Calculated properties

LuScNi2Sb2 (space group R3m), neutral Lu vacancy, 24-atom cell, from the pure elements by r²SCAN -> formation energy 4.0 eV
K$_2$AlF$_5$ (space group P4/mmm, no. 123), neutral interstitial K (K$_{i}$), 32-atom cell, from the pure elements by AM05 (remark: doubtful: it includes the strain energy of another functional's geometry) -> formation energy 1.5 eV
zinc-blende AlAs (space group F-43m, no. 216), neutral Cu interstitial (Cu$_{i}$), 54-atom cell, As-rich by r²SCAN (remark: doubtful: it includes the strain energy of another functional's geometry) -> formation energy 2.1 eV
ordered Si$_{0.375}$Ge$_{0.625}$ (space group P-42m, no. 111), neutral missing Ge atom (v$_{Ge}$) (next to 1 Ge and 3 Si), under -1% of biaxial strain in the (001) plane, 32-atom cell, Si-rich by PBE -> formation energy 3.1 eV
rock-salt ZrN (space group Fm-3m), neutral B interstitial, 32-atom cell, N-rich by PET-OMat-S (machine-learned potential) -> formation energy 3.9 eV
Mg$_4$CdCuO$_6$ (space group P2/m, no. 10), neutral missing O atom (v$_{O}$) (site 1 of 4), 24-atom cell, from the pure elements by SevenNet-0 (machine-learned potential) -> formation energy 3.3 eV
Ta$_3$NbS$_7$Se (space group P3m1, no. 156), neutral missing S atom (v$_{S}$) (site 5 of 7), 36-atom cell, from the pure elements by PBE+D3(BJ) -> formation energy 3.0 eV
InGa$_3$Te$_2$Se$_2$ (space group P3m1, no. 156), neutral interstitial Ga (Ga$_{i}$), 32-atom cell, from the pure elements by PBE+D3(BJ) -> formation energy 1.2 eV
InGaAlP3 (space group Cm), neutral P vacancy (next to 1 Al, 2 Ga and 1 In), under +1.6% of biaxial strain in the (100) plane (on the ordered crystal's own axes), 36-atom cell, from the pure elements by r²SCAN (remark: doubtful: it includes the strain energy of another functional's geometry) -> formation energy 3.7 eV
NbWTe4 (space group P-6m2, No. 187), neutral antisite W on the Te sublattice (next to 3 Nb), 24-atom host supercell, chemical potentials taken from the elemental phases by rev-vdW-DF2 -> formation energy 3.6 eV
cubic BaZrO$_3$, neutral interstitial Zr (Zr$_{i}$), 40-atom cell, from the pure elements by PET-OMat-S (machine-learned potential) -> formation energy 6.7 eV
LaSc$_3$N$_4$ (space group Cmmm, no. 65), neutral missing La atom (v$_{La}$), 32-atom cell, from the pure elements by RPBE (remark: doubtful: it includes the strain energy of another functional's geometry) -> formation energy 5.8 eV
monoclinic NaOH (space group P2$_1$/m, no. 11), neutral interstitial H (H$_{i}$), 24-atom cell, from the pure elements by PBE -> formation energy 2.3 eV
NiGa$_2$S$_4$, neutral missing Ni atom (v$_{Ni}$) in a sheet, 28-atom cell, from the pure elements by PBE -> formation energy 1.2 eV
SiC$_3$ (space group R3m, no. 160), neutral missing C atom (v$_{C}$) (next to 3 C and 1 Si), under -0.75% of biaxial strain in the (0001) plane ({111} on the underlying cubic axes), 28-atom cell, Si-rich by WC (remark: doubtful: it includes the strain energy of another functional's geometry) -> formation energy 3.0 eV
InGa2AlSb4 (space group R3m), neutral Ga vacancy (site 2 of 2), 32-atom cell, from the pure elements by AM05 (remark: doubtful: it includes the strain energy of another functional's geometry) -> formation energy 2.1 eV
ordered In$_{0.75}$Ga$_{0.25}$Se (space group P3m1, no. 156), neutral missing Ga atom (v$_{Ga}$), 32-atom cell, from the pure elements by PBE+D3(BJ) (remark: doubtful) -> formation energy 2.1 eV
In5AlAs6 (space group P1), neutral As vacancy (site 3 of 6), 36-atom cell, from the pure elements by r²SCAN -> formation energy 3.5 eV
CuAlSSe (space group Cm, no. 8), neutral S antisite on the Se site (S$_{Se}$), under -2.25% of biaxial strain in the (11-20) plane (on the ordered crystal's own axes), 36-atom cell, from the pure elements by PET-MAD-S 1.6 (machine-learned potential) -> formation energy -0.3 eV
BaSr$_2$Ti$_3$O$_9$ (space group P-3m1, no. 164), neutral missing O atom (v$_{O}$) (site 2 of 2), 30-atom cell, from the pure elements by PBEsol -> formation energy 5.2 eV
ordered Si$_{0.5}$Ge$_{0.5}$ (space group P-3m1, no. 164), neutral Ge antisite on the Si site (Ge$_{Si}$), 36-atom cell, Si-rich by r²SCAN (remark: doubtful: it includes the strain energy of another functional's geometry) -> formation energy -0.1 eV
CrFeO$_3$ (space group R32, no. 155), neutral missing Cr atom (v$_{Cr}$), 40-atom cell, from the pure elements by PBEsol -> formation energy 3.4 eV
ordered AlP$_{0.75}$As$_{0.25}$ (space group Pm, no. 6), neutral interstitial P (P$_{i}$), 32-atom cell, from the pure elements by PBE (remark: doubtful: it includes the strain energy of another functional's geometry) -> formation energy 3.3 eV
TiSnS$_2$Se$_2$ (space group P3m1, no. 156), neutral Cu interstitial (Cu$_{i}$), 24-atom cell, from the pure elements by SevenNet-l3i5 (machine-learned potential) (remark: doubtful: it includes the strain energy of another functional's geometry) -> formation energy -0.3 eV